At the r2SCAN+rVV10 level, a (211)-oriented surface of PbSc2Te4 (I41/amd) (remark: perhaps lowered by a distortion) shows a specific surface energy of 0.48 J/m². According to r2SCAN+rVV10, a (106)-oriented surface of AgZnInTe3 (I-42d) has a specific surface energy of 0.43 J/m².